Computed values

MgZnSe2 [P63mc] by DFT (PBE) => bulk modulus K 50 GPa
tetragonal CsTlIBr [P4/mmm] by DFT-LDA => bulk modulus K 18 GPa